Computed values

1. tetragonal CaCuSn in P4/nmm: r2SCAN+D3(BJ)-ATM volume per atom 22.8 Å^3/atom
2. Cu2ZnGeTe4 in I-4: r2SCAN calculated energy separation between the highest filled and lowest empty states 0.043 eV
3. BaAg₂GaGe, (100)-cut slab, around 9 Å in thickness, indices relative to the ordered structure's axes, outermost Ag exchanged for Au: mTASK (remark: doubtful) density of states N(E) averaged over approximately EF ± 0.2 eV 0.455 states/eV per atom
4. Mg2AuAg, (110) film, about 9 Å thick, with Cd for the outermost Ag: HSEsol (remark: doubtful) density of states N(E) averaged over approximately EF ± 0.2 eV 0.274 states/eV per atom
5. Ti2TaB6 in P-31m, neutral Ta-on-Ti antisite, 54-atom cell, from the pure elements: rMS-RPBEl (remark: doubtful: it includes the strain energy of another functional's geometry) ΔEf 1.27 eV
6. tetragonal Hf₂Zn (100) in I4/mmm, d_slab = 6.4 Å: HSE06 calculated electronic band gap 0.00 eV
7. trigonal ScHf₂B₆ in P3̄1m, neutral point defect Sc_Hf, 27-atom supercell: HSE06 (remark: doubtful) density of states N(E) averaged over approximately EF ± 0.4 eV 0.153 states/eV per atom
8. orthorhombic NbSn₅ in Pmma, point defect Ta_Nb, 1 out of 4: PBEsol ΔE_sub 0.49 eV
9. L12 PtNi₃ in Pm3̄m, point defect W_Pt, 1 out of 8: PET-OMat-S (machine-learned potential) ΔE_sub 0.04 eV
10. Ca4PtBiO in I4mm, Cl substituting for O, 1 in 5: r2SCAN+D3(BJ) density of states N(E) averaged over approximately EF ± 0.4 eV 0.316 states/eV per atom
11. CrIr2Zn in P4/mmm: PBEsol elastic stiffness constant C13 196.2 GPa, elastic stiffness constant C33 346.4 GPa, elastic stiffness constant C44 146.7 GPa, Voigt-Reuss-Hill Poisson ratio ν_VRH 0.284, longitudinal sound velocity vl (polycrystalline) 5.316 km/s, transverse sound velocity vt of the polycrystalline aggregate 2.919 km/s
12. cubic Nb₂WMo (110) in Fm3̄m, d_slab = 9.0 Å: r2SCAN work function Φ 4.56 eV